compound; symmetry; method; result; expt.
NdRu2B2; Fddd; r²SCAN; "ω_p 2.87 eV; RMS Fermi velocity 3.48 ×10⁵ m/s; λ × ρ_0 23.4 ×10⁻¹⁶ Ω m²; ω_p,min 2.08 eV; maximum plasma frequency 3.29 eV; resistivity–mean free path product along the best axis 19.7 ×10⁻¹⁶ Ω m²"; -
Y3Pd7; C2/m; r²SCAN; "4d-projected local density of states at the Fermi level per eV per yttrium atom 0.43; 4d-projected local density of states at the Fermi level per eV per palladium atom 0.099"; -
PdSe; P4_2/mmc; HSE; "calculated smallest direct band-gap energy E_g,dir 0.64 eV; calculated electronic band gap E_g with SOC included 0.13 eV; calculated E_g^dir (with SOC) 0.60 eV"; PdSe (B34, P42/m): band gap = 0.2 eV (polycrystal, thermal gap, n-type)
Ca2HfZrO6; P2_1/c; r²SCAN; "hafnium 5d occupation number per atom 1.7; centroid of the occupied Hf 5d PDOS (E_VBM = 0) -2.63 eV; zirconium 4d occupation number per atom 1.8; centroid of the occupied Zr 4d PDOS (E_VBM = 0) -2.63 eV; oxygen 2p occupation number per atom 5.1; centroid of the occupied O 2p PDOS (E_VBM = 0) -1.55 eV"; -
Sr3V2H2O5; Immm; HSE; calculated energy gap 2.62 eV; -
NaTb(SO4)2·H2O; P3121; r²SCAN; ab-plane hole mass 6.8 m₀; -
Gd3TaO7; Pnma; r²SCAN; "shear modulus G 77.9 GPa; Young's modulus (Y) 196 GPa; Poisson coefficient 0.26; density 8.42 g/cm^3; bulk modulus B 129 GPa; universal anisotropy index A^U 0.39"; -
CaCo4O8; C2/m; r2SCAN+U; "critical temperature for antiferromagnetic order 51 K; T_MF 106 K; T_CW -57 K; energy width of the spin-wave spectrum 64 meV; maximum magnon velocity 21 km s⁻¹; lowest magnon propagation speed 2.0 km s⁻¹"; -
Re2C; P63/mmc; r²SCAN; ρλ figure of merit along the worst transport axis 16.0 ×10⁻¹⁶ Ω m²; -
Sr4Mg3Zn2; C2/m; r²SCAN; heat of formation -0.10 eV atom⁻¹; -
Ba2NiPt4Sn3; P-4m2; r²SCAN; density 10.5 g/cm^3; -
BaWO4; I4_1/amd; r2SCAN + SOC; r2SCAN band gap with spin-orbit coupling 5.01 eV; -
Hf3Ir5; Cmmm; r²SCAN; "hafnium 5d occupation number per atom 3.0; centre of gravity of the occupied Hf 5d states with respect to the Fermi energy -3.56 eV; iridium 5d occupation number per atom 7.9; centre of gravity of the occupied Ir 5d states with respect to the Fermi energy -3.23 eV"; -
YRhIrGa2; I-4m2; r²SCAN; ρλ figure of merit along the worst transport axis 17.4 ×10⁻¹⁶ Ω m²; -
Ta2Nb5Mo4; C2/m; r²SCAN; "Bader volume averaged over Ta sites 16.6 Å3; Bader volume averaged over Nb sites 16.1 Å3; Bader volume averaged over Mo sites 18.4 Å3"; -
Sr3US7; Imm2; r2SCAN+rVV10; "effective density of states for holes at T = 300 K 1.9e+20 cm⁻³; ΔE to next VB (same spin) 0.12 eV; splitting between the highest spin-up and highest spin-down valence states 1.09 eV"; -
Y6Pd2N; P2_1/c; r²SCAN; "ω_p 1.67 eV; RMS Fermi velocity 1.65 ×10⁵ m/s; λ × ρ_0 32.0 ×10⁻¹⁶ Ω m²; ω_p,min 1.57 eV; maximum plasma frequency 1.75 eV; resistivity–mean free path product along the best axis 30.0 ×10⁻¹⁶ Ω m²"; -
Sr2Mg3Pt2; C2/m; r²SCAN; density of states at the Fermi level with spin-orbit coupling 0.46 per eV per atom; -
FeRhF6; P-31c; r2SCAN+U; conduction-band effective mass 5.50 m₀; -
BaSc(BO3)2; C2/c; r²SCAN; "hole effective mass at 3° from the a axis 3.5 m₀; b-axis hole mass m_h,b 7.1 m₀; hole eff. mass (3° from ab-plane normal) 7.9 m₀"; -
BaIr4Si4; I4/m; r²SCAN; DOS at E_F 0.37 per eV per atom; -
CuNi2(PO4)2; P-1; r2SCAN+U; "closest P–O contact distance 1.51 Å; closest Cu–O contact distance 1.92 Å; closest Ni–O contact distance 2.00 Å"; -
Cu4TeSe5; Pmmn; r²SCAN; "⟨q_Bader⟩(Cu) 0.45 e; ⟨q_Bader⟩(Te) -0.17 e; ⟨q_Bader⟩(Se) -0.32 e"; -
Ba4Au3Al; Pmm2; r²SCAN; "single-crystal elastic constant C11 40.4 GPa; single-crystal elastic constant C12 24.8 GPa; single-crystal elastic constant C13 22.6 GPa; single-crystal elastic constant C22 54.1 GPa; single-crystal elastic constant C23 18.1 GPa; single-crystal elastic constant C33 33.0 GPa"; -